* C₁₆H₁₃ClO₂S (P-1, triclinic), point defect V_Cl, Δμ from equilibrium with the host's decomposition products: r2SCAN+rVV10 with HSE06 band edges defect formation energy with EF halfway between the VBM and CBM 1.88 eV
* ordered InAs₀.₈₇₅P₀.₁₂₅ (F-43m, cubic), point defect Mg_In, Wyckoff site 16e at 0.62, 0.62, 0.62, growth conditions giving the lowest defect formation energy: r2SCAN+rVV10 with HSE06 band edges defect formation energy with EF halfway between the VBM and CBM 0.64 eV
* Li5La5Si4N12 (P-4b2), Al on Si's site, in the growth that favours it most: r2SCAN with HSE06 band edges (remark: further charges may be stable) defect formation energy with EF halfway between the VBM and CBM 0.60 eV
* CaAl2Si2-type As₂BaMg₂, point defect Hᵢ, growth conditions most conducive to defect formation: r2SCAN+rVV10 with HSE06 band edges defect formation energy with EF halfway between the VBM and CBM 1.36 eV